First-principles data

| compound | case | method | remark | result |
|---|---|---|---|---|
| vacuum-separated Hf₀.₅Zr₀.₅O₂ (110) slab containing 8 cation layers and constructed from the monoclinic structure (space group P21/c) | interleaved Hf and Zr planes, top and bottom surfaces each with 3 NH₃ adsorbed per 38 Å² cell | r2SCAN+rVV10 | not checked against measurements | surface energy (mean of both faces, relative to the crystal and free NH3 at 0 K) 0.34 J/m2; energy relative to the bulk monoclinic (P21/c) phase and free NH3 at 0 K 103.1 meV per cation; energy of the crystal that it was cut from relative to the bulk monoclinic (P21/c) phase 0.4 meV per cation; energy change from the bare film (per NH3 taken up, negative if favorable) -1.160 eV |
| unsupported (010) nanosheet comprising 6 cationic layers of antipolar Pbca-HfO₂ | indexed with a = 10.0 Å, b = 5.2 Å, c = 5.0 Å, clean slab biaxially strained by +1.5% | LDA on r2SCAN+rVV10 geometries | not checked against measurements; it may have no barrier to the lower form; only metastable | surface energy (mean of both faces, relative to the equally strained crystal) 1.89 J/m2; energy relative to the bulk monoclinic (P21/c) phase without strain 576.5 meV per cation; magnitude of the difference between its faces' vacuum levels 0.00 eV |